DFT results

cubic ScAl3 (Pm-3m, no. 221), point defect He_{i}, lowest-energy site, He coordinated by 6 Al by r²SCAN => lowest of the three local vibrational mode energies of He (host atoms fixed) 67 meV, energy quantum of the second-highest of the three localised helium vibrations with the host held fixed 67 meV, energy of the highest of the three local vibrational modes of He in a frozen host lattice 67 meV
alpha-cristobalite SiO2 (101) surface carrying 4.9 × 10¹⁴ single silanols/cm², band of the bend of OH bonded to Si (mixed with the motion of the slab's own bonds; Si-O stretch of OH bonded to Si; 2 modes per cell) at the reacting site before the step O-H* + Hf(MeCp)2Me(OMe) → O-Hf(MeCp)2(OMe)* + CH4, computational cell 1.6 nm² in area by GGA-PBEsol (remark: not checked against measurements) => IR intensity per cell from the dynamic dipole normal to the surface 11 km/mol
the reaction Ta((CH3)3CN)(N(CH3)2)(NH)* → Ta((CH3)3CN)(N(CH3)2)N* + H* on N-terminated ε-TaN(10-11) by harmonic transition-state theory on optB88-vdW//rev-vdW-DF2 (remark: the same calculation in rev-vdW-DF2 missed its lab check on barriers) => log₁₀ of the forward rate constant k_f (s⁻¹) at 200 °C 1.4, log₁₀ of the forward rate constant k_f (s⁻¹) at 300 °C 3.3, log₁₀ of the forward rate constant k_f (s⁻¹) at 400 °C 4.6, log10 of the backward rate constant in site⁻¹ s⁻¹ at 300 °C and unit coverages -1.2
defect-pyrochlore NaNbO3, stress-free, space group Fd-3m by HSE06 on r2SCAN+rVV10 geometries (remark: not checked against measurements; the defect-pyrochlore cell is probably only metastable; the defect-pyrochlore cell's phonons weren't tested) => computed energy gap 4.14 eV
β-Si3N4(0001) surface with 6.0 NH2 and 6.0 NH groups per nm², surface N atom (bonded to 2 H and Si, and to B of the adsorbate; donating an H bond to N; level with the adsorbate-free surface's top heavy atom) beside intact adsorbed BMe3, coverage 0.67 × 10¹⁴ cm⁻² by r2SCAN+rVV10 => shortest N–H bond length 1.02 Å, maximum N–H bond length 1.03 Å, N-Si bond distance 1.80 Å, d(N–B_ads) 1.69 Å, H···N hydrogen-bond length (as donor) 2.01 Å
a-InGaZnO (In:Ga:Zn = 5:1:3), O atom (bonded to 1 In, 1 Ga and 1 Zn; 2.85 Å from the defect) at an O vacancy holding one H (charge -1; as H on metal; the missing O was bonded to 2 In, 1 Ga and 1 Zn; nearest metals Ga at 2.0 Å, In at 2.2 Å, In at 2.2 Å, Zn at 2.3 Å and In at 3.4 Å) by r²SCAN (remark: not checked against measurements; a learned potential made the glass; it may ionize in a larger cell; metals trap two of the electrons, and in HSE06 such forms are almost never as stable as charge +1; without the cell's charged background, about 0.2 eV higher per unit of positive charge; with the core hole its sign may differ) => initial-state O 1s core-level binding energy shift relative to the O average in the defect-free film -0.45 eV, O 1s binding energy shift in the initial-state approximation, relative to the same atom without the defect -0.47 eV
a-InGaZnO (In:Ga:Zn = 3:1:1), In atom (bonded to 5 O; 3.15 Å from the defect) at an O vacancy holding two H (charge 0; as two H on metals; the missing O was bonded to 3 In and 1 Ga; nearest metals Ga at 1.8 Å, In at 2.3 Å, In at 2.7 Å, In at 2.7 Å and In at 3.4 Å) by HSE06 on r2SCAN geometries (remark: such values missed their lab check, which had only other elements; a learned potential made the glass) => C_Q(¹¹⁵In) -201 MHz
β-Ga2O3, point defect Ir_{Ga}, 4i Wyckoff site, 6 O neighbours, mean distance 2.00 Å by r2SCAN with HSE06 band edges => no-phonon line energy for hole trapping by the defect in charge state 0 2.43 eV, lattice relaxation energy for hole capture by the 0 charge state 0.72 eV, mean phonon energy of the q → q + 1 hole-capture transition with q = 0 77 meV, lower-bound Huang-Rhys factor for capture of a hole by the defect with charge 0 9.3, classical nonradiative hole-trapping barrier (defect charge 0 before capture) 1.01 eV, photoluminescence linewidth at 300 K for recombination of a valence-band hole with the defect in charge state 0 0.59 eV
wurtzite AlN doped with Be on 12.5% of cation sites and charge-compensated by vacancies on 4.17% of the N sites, zero external stress, random alloy modelled by one Al42Be6N46 SQS by HSE (remark: the same calculation in r2SCAN+rVV10 missed its lab check) => k_t² 6.9 %
Te_P point defect in unsupported 1L black phosphorus by r2SCAN+rVV10 + spin-orbit coupling (remark: such values missed their lab check) => (+1/0) level relative to the valence band maximum 0.15 eV, (+1/0) level's depth below the conduction band minimum 0.89 eV, ε(+1/0) − E_vac -5.05 eV, (0/-1) level relative to the valence band maximum 1.15 eV, (0/-1) level's depth below the conduction band minimum -0.12 eV, ε(0/-1) − E_vac -4.05 eV
clean (0001) surface of ruthenium, bis(ethylcyclopentadienyl)ruthenium adsorbed on a full inhibitor layer of diethyl sulfide (bound by Et2S → C2H5S* + C2H5*; 2.5 per nm²), 1.57 nm² of surface per supercell by transition-state theory on r2SCAN+rVV10 (remark: not checked against measurements; with estimated vibrations) => Arrhenius parameter E_a of molecular desorption at 250 °C 0.69 eV, lg(A/s⁻¹) for desorption of the undissociated molecule, T = 250 °C 18.2, log10 k_des (k_des in s⁻¹) for desorption of the intact molecule at 150 °C 10.0, log10 k_des (k_des in s⁻¹) for desorption of the intact molecule at 250 °C 11.6, log10 k_des (k_des in s⁻¹) for desorption of the intact molecule at 350 °C 12.7
fourth transition state in the aqueous cleavage of the Si-N bond of Si(NH2)2F-NHSiH3 (a cluster model of silicon nitride) by H3PO4, 6 further explicit waters, etchant at 1 mol/L, associative path; at this point: H transfer by ωB97M-V/SMD//B3LYP-D4 => Si–N(leaving group) Wiberg bond index 0.59, IAO charge on the central Si atom 1.79 e, charge of the departing N atom in the intrinsic atomic orbital basis -1.08 e